We ran r²SCAN+rVV10 on r²SCAN geometries on an extra Ge atom in amorphous sp²-bonded BN (ensemble mean over amorphous models, lowest-energy site in each) (remark: not checked against measurements; the glass is a bond-switching model; the guest binds to a flaw of the glass in some cells) and found that its transition level ε(0/2+) measured from the VBM is 0.57 eV.